PBEsol on HSE06 geometries predicts that Rh substituting for Al in corundum (aluminium oxide) (Q = -2, S = 1, ~C3) has a net spin on all the Al atoms of 0.01 electrons, a net spin on all the O atoms of 0.46 electrons and a net spin on all the Rh atoms of 1.53 electrons.